Simulation summary

Compound, Symmetry, Case, Theory, Remark, Result
orthorhombic MnFeCo2As2, "Pmc21, No. 26", -, PBEsol, -, electronic density of states near the Fermi level (within about 0.4 eV) 0.679 states/eV per atom; degree of spin polarisation around EF -43.53 %; largest local spin magnetic moment μ_spin 2.913 Bohr magnetons
Li2Ba2SbBi, P-6m2, "(11-20) surface, 4.9 Å film", PBEsol, -, surface formation energy 0.57 J m⁻²
orthorhombic Ta3B4, "Immm, No. 71", "Pb atom occupying a Ta lattice site (7-fold site), 1 in every 15 substituted", BEEF-vdW, -, electronic density of states near the Fermi level (within about 0.4 eV) 0.285 states/eV per atom
monoclinic TiVO4 (0 1 0) surface, "P21/m, No. 11", film thickness 11.0 Å, r2SCAN, -, ionization potential (IP) 5.29 eV
NbRh5, -, "film, in (100) orientation,, around 8 angstroms thick, outermost niobium swapped out for hafnium", HSE06, -, vacuum work function 4.60 eV
rhombohedral LaCuO3, "R-3c, No. 167", "Hg atom occupying a Cu lattice site, 1 in every 8 substituted", LDA, -, electronic density of states near the Fermi level (within about 0.4 eV) 0.267 states/eV per atom
LiCuAl2Se4, I-42m, -, r2SCAN, -, volume 22.2 Å^3/atom
hexagonal V4AuC2S, "P-6m2, No. 187", -, BEEF-vdW, -, electronic density of states near the Fermi level (within about 0.4 eV) 0.701 states/eV per atom
tetragonal TiMo2Al2, "P4/mbm, No. 127", "neutral B in an interstitial position, 30-atom supercell, referenced to the pure elements", PET-OMat-S (machine-learned potential), -, energy of formation -0.03 eV
alpha-AgAlO2, -, "Ru atom occupying an Al lattice site, 1 in every 7 substituted", TASK, -, net spin magnetization integrated over the cell 1 Bohr magnetons; largest local spin magnetic moment μ_spin 0.886 Bohr magnetons
trigonal Rh3Ge2, "P-3m1, No. 164", "Si atom occupying a Ge lattice site, 1 in every 12 substituted", HSE06, -, substitution energy -0.77 eV
tetragonal Y4AsTe3 (1 0 0) surface, "I4/mmm, No. 139", film thickness 15.0 Å, PBEsol, -, surface formation energy 0.47 J m⁻²
double perovskite Sr2YTaO6 (0 1 0) surface, -, film thickness 5.9 Å, r²SCAN+D3(BJ)-ATM, -, ionization potential (IP) 5.15 eV
monoclinic ScInGa2N4, "C2/m, No. 12", "neutral Ga on the Sc site, 32-atom supercell, referenced to the pure elements", HSE06, doubtful: it includes the strain energy of another functional's geometry, energy of formation 4.05 eV
Au3Ag7Sn, P3m1, "neutral Sn interstitial, 33-atom cell", HSE06, -, electronic density of states near the Fermi level (within about 0.4 eV) 0.248 states/eV per atom
rhombohedral SrMgS2O8, "R-3, No. 148", "neutral O self-interstitial, 48-atom supercell, referenced to the pure elements", MACE-MPA-0+D3(BJ) (machine-learned potential), -, energy of formation 2.54 eV